GGA-PBEsol predicts that Ag$_6$MnO$_4$ in P6$_3$mc, no. 186 has a magnetic moment of 0.17 μ_B/atom.
GGA-PBEsol predicts that Ti4Pt3NiGe4 in R3m (+1.5% biaxial strain in the (0001) plane) has a directionally averaged hole effective mass (harmonic mean) of 0.709 m_e, an energy relative to the unstrained structure of 6.651 meV per atom and a half-trace of the in-plane stress tensor (compression negative) of 4.329 GPa.